{"formula": "NO adsorbed on Ru(0001) precovered with 0.6 cymene per nm²", "case": "1.59 nm² cell, cymene: p-cymene", "xc": "r2SCAN+rVV10//rev-vdW-DF2", "remark": "the same calculation in rev-vdW-DF2 missed its lab check on clean surfaces; the clean surface's cell may differ in width", "change in adsorption energy relative to the clean surface (positive = weaker binding) [eV]": -0.12}
{"formula": "CH₂CH₂OH adsorbed at Ir(111) with 2.5 nm⁻² of pre-adsorbed Me-amd", "case": "1.61 nm² cell, Me-amd: N,N'-dimethylacetamidinate", "xc": "optB88-vdW//rev-vdW-DF2", "remark": "the same calculation in rev-vdW-DF2 missed its lab check on clean surfaces; the clean surface's cell may differ in width", "change in adsorption energy relative to the clean surface (positive = weaker binding) [eV]": 0.31}
{"formula": "SiH₃SiH₂ adsorbed on Si-terminated Mo₃Si(110) precovered with 7.4 Br per nm²", "case": "1.35 nm² surface supercell", "xc": "r2SCAN+rVV10//rev-vdW-DF2", "remark": "the same calculation in rev-vdW-DF2 missed its lab check on clean surfaces; the layer rearranges into a higher form than its reference, and a lower one may exist; an adsorbed state may be short-lived; an adsorbate has partly split", "change in adsorption energy relative to the clean surface (positive = weaker binding) [eV]": 2.21}
{"formula": "SiHCl₃ on Si-terminated C54 TiSi₂(111) with 5.9 preadsorbed I atoms per nm²", "case": "1.36 nm² surface supercell", "xc": "rev-vdW-DF2", "remark": "this method missed its lab check on clean surfaces; a pose with a barely broken bond is lower; an adsorbed state may be short-lived; the layer has a lower arrangement that the search missed", "change in adsorption energy relative to the clean surface (positive = weaker binding) [eV]": -0.01}
{"formula": "MoO₂Br₂ adsorbed on Br-precovered Mo(321) with 6.3 Br atoms per nm²", "case": "1.11 nm² surface supercell", "xc": "optB88-vdW//rev-vdW-DF2", "remark": "the same calculation in rev-vdW-DF2 missed its lab check on clean surfaces; the layer rearranges into a higher form than its reference, and a lower one may exist; an adsorbed state may be short-lived; it may split as it lands", "change in adsorption energy relative to the clean surface (positive = weaker binding) [eV]": 2.97}